Crystal; Space group; Method; Volume [Å³/atom]
HfNbSe₄; P2/m; r2SCAN+D3(BJ); 23.3